formula  symmetry  theory  result
cubic CrTlCs2Br6  Fm-3m  HSE  calculated Eg 2.5 eV
monoclinic GaBi3O6  P21/c  r²SCAN  Bi 6s orbital occupancy per atom 1.8; occupied Bi 6s band centre relative to the VBM -8.48 eV; Bi 6p orbital occupancy per atom 1.4; occupied Bi 6p band centre relative to the VBM -3.86 eV; Ga 4s orbital occupancy per atom 0.5; occupied Ga 4s band centre relative to the VBM -5.94 eV
orthorhombic PtTi6C4  Cmcm  r²SCAN  ΔHf -1.0 eV per atom
triclinic AgPH2S4  P1  r²SCAN  energy spacing of the two uppermost valence bands 0.03 eV